Simulation summary

When KNa2BO3 (Pmmn) is calculated with r2SCAN shifted to the HSE06 gap, the direct optical absorption onset E_onset at 1 μm⁻¹ is 5.66 eV, the calculated blueshift of the absorption onset from the bandgap is 0.99 eV, the direct optical absorption onset E_onset at 10 μm⁻¹ is 6.85 eV, the direct absorption coefficient at 589 nm is 0.00 per μm and the ideal solar cell efficiency η (thickness L = 0.5 μm, direct absorption) is 0.0 %.

We ran r2SCAN+rVV10 on Ba2AgZrTe5 (Cmc21) and found that its electric field gradient Vzz at Ag is -1.68 ×10²¹ V/m², its Ag quadrupolar asymmetry parameter ηQ is 0.53, its electric field gradient Vzz at Zr is -5.03 ×10²¹ V/m², its Zr quadrupolar asymmetry parameter ηQ is 0.13, its magnitude of e²qQ/h at the Zr site is 21.4 MHz and its Zr NQR frequency ν_NQR (highest line) is 6.40 MHz.

We ran r2SCAN + spin-orbit coupling on BaSr2OsO6(O2) (P2/m) and found that its r2SCAN gap with SOC is 0.35 eV.

When Rb3LaEr2Te6 (C2/m) is calculated with r2SCAN+rVV10, the average Bader volume of Rb is 29.8 Å³, the average Bader volume of La is 23.6 Å³, the average Bader volume of Er is 17.3 Å³ and the average Bader volume of Te is 50.4 Å³.